{"formula": "the aqueous cleavage of the Si-O bond of Si-OH at a corner of the cube Si8O12, whose other corners bear H (a cluster model of SiO2) by H3PO4", "case": "3 further explicit waters, etchant at 1 mol/L, an alternative to the lowest path found, associative path", "xc": "ωB97M-V/C-PCM//B3LYP-D4", "remark": "this method missed its lab check", "Δ‡G at 25 °C (greatest increase from the reactants or any preceding local minimum) [kJ/mol]": 83.3}
{"formula": "non-crystalline In-Ga oxide of metal composition In:Ga = 1:2", "case": "In atom (bonded to 5 O; 3.84 Å from the defect) at an O vacancy (charge +2; the missing O was bonded to 1 In and 2 Ga; nearest metals In at 2.1 Å, Ga at 2.2 Å, Ga at 2.4 Å, Ga at 3.0 Å and Ga at 3.7 Å)", "xc": "LAK on r2SCAN geometries", "remark": "such values missed their lab check, which had only other elements; a learned potential made the glass; includes a lasting rearrangement of the glass", "¹¹⁵In quadrupolar coupling constant C_Q [MHz]": 183}
{"formula": "HfO2-on-SiO2 dielectric stack on the (001) surface of silicon", "case": "O vacancy (charge 0; 2.5 Å into the amorphous SiO2 from the Si/SiO2 interface at the channel's lower face; nearest its centre are O at 2.0 Å, O at 2.4 Å and Si at 2.6 Å) in a stack", "xc": "PBEsol on HSE06 geometries", "remark": "atoms' shifts narrowly missed their lab check; one small model of the interface; atoms move off their sites", "initial-state Si 2p XPS shift produced by the defect at a single atomic site 2.9 Å from its center [eV]": -1.36, "initial-state Si 2p XPS shift produced by the defect at a single atomic site 3.0 Å from its center [eV]": 0.12, "initial-state O 1s XPS shift produced by the defect at a single atomic site 3.1 Å from its center [eV]": 0.06, "initial-state O 1s XPS shift produced by the defect at a single atomic site 3.2 Å from its center [eV]": 0.18, "initial-state Si 2p XPS shift produced by the defect at a single atomic site 3.3 Å from its center [eV]": 0.07, "initial-state O 1s XPS shift produced by the defect at a single atomic site 3.3 Å from its center [eV]": 0.09}
{"formula": "gaseous TiC18H33N7, the monomer of Ti2(C7H12N3)4(NtBu)2 (C7H12N3 has SMILES C1CN=C2[N-]CCCN2C1)", "case": "from the crystal with space group Pbca, 4 formula units per primitive cell", "xc": "rev-vdW-DF2", "dipole moment magnitude [D]": 1.02}